DFT results

HSEsol gives HfRh3 [Pm-3m, #221] a magnetic moment per atom of 0.00 μ_B/atom.
vdW-DF-cx predicts that MgCu2-type ScNi2 has a magnetic moment per atom of 0.00 μ_B/atom.